gaseous IrF3Cl, name: chlorotrifluoroiridium by binary-encounter-Bethe (BEB) theory on G0W0 levels//ωB97X-D3(BJ) (remark: not checked against measurements) -> k$_{iz}$ (Maxwellian, T$_e$ = 2 eV) 8.5e-17 m³/s, k$_{iz}$ (Maxwellian, T$_e$ = 3 eV) 1e-15 m³/s, k$_{iz}$ (Maxwellian, T$_e$ = 5 eV) 9.2e-15 m³/s, k$_{iz}$ (Maxwellian, T$_e$ = 10 eV) 6.1e-14 m³/s
gaseous HfCpBr3, name: tribromo(cyclopentadienyl)hafnium by binary-encounter-Bethe (BEB) theory on G0W0 levels//ωB97X-D3(BJ) (remark: not checked against measurements) -> k$_{iz}$ (Maxwellian, T$_e$ = 2 eV) 9.6e-16 m³/s, k$_{iz}$ (Maxwellian, T$_e$ = 3 eV) 7.7e-15 m³/s, k$_{iz}$ (Maxwellian, T$_e$ = 5 eV) 4.7e-14 m³/s, k$_{iz}$ (Maxwellian, T$_e$ = 10 eV) 2.2e-13 m³/s
gaseous TiCp(NH2)2, name: diamido(cyclopentadienyl)titanium by binary-encounter-Bethe (BEB) theory on Hartree-Fock orbitals with an ωB97M-V threshold (remark: not checked against measurements) -> k$_{iz}$ (Maxwellian, T$_e$ = 2 eV) 9.2e-16 m³/s, k$_{iz}$ (Maxwellian, T$_e$ = 3 eV) 5.7e-15 m³/s, k$_{iz}$ (Maxwellian, T$_e$ = 5 eV) 3.1e-14 m³/s, k$_{iz}$ (Maxwellian, T$_e$ = 10 eV) 1.4e-13 m³/s
gaseous Sn(MeCp)2, name: bis(methylcyclopentadienyl)tin by binary-encounter-Bethe (BEB) theory on G0W0 levels//ωB97X-D3(BJ) (remark: not checked against measurements) -> k$_{iz}$ (Maxwellian, T$_e$ = 2 eV) 2.1e-15 m³/s, k$_{iz}$ (Maxwellian, T$_e$ = 3 eV) 1.3e-14 m³/s, k$_{iz}$ (Maxwellian, T$_e$ = 5 eV) 6.4e-14 m³/s, k$_{iz}$ (Maxwellian, T$_e$ = 10 eV) 2.9e-13 m³/s